We ran LAK + Landauer transport on sulfur replacing aluminum at a Σ9 (221)/[11̄0] symmetrical tilt grain boundary in NiAl with the CsCl structure (1.35 solute atoms/nm²) (remark: the same calculation in r2SCAN missed its lab check on pure metals' clean boundaries; a lower structure may exist; may not be converged) and found that its excess specific resistance relative to the clean boundary is -0.030 fΩ m², its ASR (area-specific resistance) is 1.15 fΩ m², its average reflection probability R is 54.9 % and its area-normalized Landauer conductance is 0.4775 ×10¹⁵ S/m².
When N at the Σ9 (221)[1-10] symmetric tilt grain boundary in fcc Ir (interstitial, 2.25 solute atoms per nm²) is calculated with r2SCAN + Landauer transport (remark: this method missed its lab check on pure metals' clean boundaries; may not be converged), the excess specific resistance relative to the clean boundary is 0.050 fΩ m², the ASR (area-specific resistance) is 0.684 fΩ m², the average reflection probability R is 57.3 % and the area-normalized Landauer conductance is 0.8378 ×10¹⁵ S/m².
When F solute at the (101̄1)[12̄10] STGB in hcp Ru (substitutional solute on the Ru site, 1.52 atoms nm⁻²) is calculated with LAK + Landauer transport (remark: the same calculation in r2SCAN missed its lab check on pure metals' clean boundaries; may not be converged), the excess specific resistance relative to the clean boundary is 0.244 fΩ m², the ASR (area-specific resistance) is 0.531 fΩ m², the average reflection probability R is 46.4 % and the area-normalized Landauer conductance is 0.8737 ×10¹⁵ S/m².
We ran r2SCAN + Landauer transport on Ti_Al at the Σ5(310)[001] STGB in RuAl (CsCl structure) (3.55 solute atoms/nm²) (remark: this method missed its lab check on pure metals' clean boundaries; the solute hardly binds there; the solute's site lies off the boundary plane; may not be converged) and found that its excess specific resistance relative to the clean boundary is 0.13 fΩ m², its ASR (area-specific resistance) is 2.52 fΩ m², its average reflection probability R is 76.7 % and its area-normalized Landauer conductance is 0.3043 ×10¹⁵ S/m².
We ran r2SCAN + Landauer transport on C impurity at an interstitial site in the Σ75 asymmetric GB of fcc Cu, θ = 52.2°, (3 4̄ 0)/(2 1̄1 10) (number 24 of 70 candidate sites, most stable first, ranked by a machine-learned force field, solute areal density 1.04 nm⁻²) (remark: this method missed its lab check on pure metals' clean boundaries) and found that its excess specific resistance relative to the clean boundary is 0.108 fΩ m², its ASR (area-specific resistance) is 0.304 fΩ m², its average reflection probability R is 26.2 % and its area-normalized Landauer conductance is 0.8621 ×10¹⁵ S/m².
We ran LAK + Landauer transport on Ti substituting for Al at the (101)[010] symmetric tilt grain boundary in θ-CuAl2 (1.08 solute atoms per nm²) (remark: the same calculation in r2SCAN missed its lab check on pure metals' clean boundaries; a lower structure of the clean boundary exists; may not be converged) and found that its excess specific resistance relative to the clean boundary is 0.147 fΩ m², its ASR (area-specific resistance) is 0.823 fΩ m², its average reflection probability R is 44.1 % and its area-normalized Landauer conductance is 0.5354 ×10¹⁵ S/m².
We ran LAK + Landauer transport on silicon at the symmetric [001] tilt boundary Σ13 (510) of bcc molybdenum (interstitial, 1.32 solute atoms/nm²) (remark: the same calculation in r2SCAN missed its lab check on pure metals' clean boundaries; may not be converged) and found that its excess specific resistance relative to the clean boundary is 0.030 fΩ m², its ASR (area-specific resistance) is 0.655 fΩ m², its average reflection probability R is 43.9 % and its area-normalized Landauer conductance is 0.6694 ×10¹⁵ S/m².
When zinc at a Σ5 coincidence-site-lattice symmetric tilt boundary in fcc Rh, (210) plane and [001] tilt axis (substitutional solute on the Rh site, 3.1 atoms nm⁻²) is calculated with r2SCAN + Landauer transport (remark: this method missed its lab check on pure metals' clean boundaries; may not be converged), the excess specific resistance relative to the clean boundary is 0.198 fΩ m², the ASR (area-specific resistance) is 0.507 fΩ m², the average reflection probability R is 54.4 % and the area-normalized Landauer conductance is 1.073 ×10¹⁵ S/m².
We ran PBEsol + Landauer transport on tungsten incorporated on the molybdenum sublattice at the [11̄0]-axis (112) symmetric tilt grain boundary of C11b-phase MoSi₂ (2.44 solute atoms/nm²) (remark: the same calculation in r2SCAN missed its lab check on pure metals' clean boundaries; the solute hardly binds there; the solute's site lies off the boundary plane; may not be converged; sensitive to the cell, as the crystal has few channels) and found that its excess specific resistance relative to the clean boundary is -0.1 fΩ m², its ASR (area-specific resistance) is 13.6 fΩ m², its average reflection probability R is 66.3 % and its area-normalized Landauer conductance is 0.04869 ×10¹⁵ S/m².
We ran r2SCAN + Landauer transport on oxygen occupying interstitial sites at the (111) twin boundary of MnP-structured NiSi (0.88 solute atoms/nm²) (remark: this method missed its lab check on pure metals' clean boundaries; may not be converged) and found that its excess specific resistance relative to the clean boundary is 0.040 fΩ m², its ASR (area-specific resistance) is 1.59 fΩ m², its average reflection probability R is 49.3 % and its area-normalized Landauer conductance is 0.3101 ×10¹⁵ S/m².